Calculated properties

Crystal	Symmetry	System	Theory	Remark	Result
wurtzite aluminum nitride	-	complex formed by H at an interstitial site and Mg substituting for Al (H_i–Mg_Al), lowest-energy configuration for each charge state	HSE	not checked against measurements	formation energy change ΔE_form of the defect in charge state 0 for a -1.5% hydrostatic change in cell volume 134 meV; formation energy change ΔE_form of the defect in charge state 0 for a +1.5% hydrostatic change in cell volume -133 meV; change in defect formation energy at -2% biaxial strain in the (001) plane for charge state 0 246 meV; change in defect formation energy at +2% biaxial strain in the (001) plane for charge state 0 -274 meV; formation energy at -1% strain under [100] uniaxial stress relative to the unstrained crystal, charge state 0, energetically most favourable orientation 33 meV; formation energy at +1% strain under [100] uniaxial stress relative to the unstrained crystal, charge state 0, energetically most favourable orientation -71 meV
alpha-alumina	R-3c, No. 167	Be substituting for Al (Be_Al), lowest-energy configuration for each charge state	HSE	not checked against measurements	ΔE_form at ε_vol = -1.5% (hydrostatic), q = -1, EF at VBM -12 meV; ΔE_form at ε_vol = +1.5% (hydrostatic), q = -1, EF at VBM 1 meV; E_form(ε_biax = -2%) − E_form(ε_biax = 0), (001) plane, q = -1, EF = EV -204 meV; E_form(ε_biax = +2%) − E_form(ε_biax = 0), (001) plane, q = -1, EF = EV -43 meV; strain-induced shift in formation energy for the lowest-energy defect orientation, uniaxial stress along [100], -1% strain, q = -1, EF = E_VBM -36 meV; strain-induced shift in formation energy for the lowest-energy defect orientation, uniaxial stress along [100], +1% strain, q = -1, EF = E_VBM -8 meV
monoclinic hafnium oxide	-	Pd substituting for Hf (Pd_Hf), lowest-energy configuration for each charge state	HSE	not checked against measurements	formation energy change ΔE_form of the defect in charge state 0 for a -1.5% hydrostatic change in cell volume -30 meV; formation energy change ΔE_form of the defect in charge state 0 for a +1.5% hydrostatic change in cell volume 37 meV; change in defect formation energy at -2% biaxial strain in the (001) plane for charge state 0 -229 meV; change in defect formation energy at +2% biaxial strain in the (001) plane for charge state 0 175 meV; strain-induced shift in formation energy for charge state q = 0, uniaxial stress along [100], ε = -1% 0 meV; strain-induced shift in formation energy for charge state q = 0, uniaxial stress along [100], ε = +1% 2 meV
hexagonal La2O3	P-3m1	N on O's site next to a vacancy of La, in its lowest form at each charge	HSE	the supercell may bias an open shell's anisotropy; not checked against measurements	ΔE_form at ε_vol = -1.5% (hydrostatic), q = +1, EF at VBM 38 meV; ΔE_form at ε_vol = +1.5% (hydrostatic), q = +1, EF at VBM -69 meV; E_form(ε_biax = -2%) − E_form(ε_biax = 0), (001) plane, q = +1, EF = EV -210 meV; E_form(ε_biax = +2%) − E_form(ε_biax = 0), (001) plane, q = +1, EF = EV 44 meV; strain-induced shift in formation energy for the lowest-energy defect orientation, uniaxial stress along [100], -1% strain, q = +1, EF = E_VBM 12 meV; strain-induced shift in formation energy for the lowest-energy defect orientation, uniaxial stress along [100], +1% strain, q = +1, EF = E_VBM 8 meV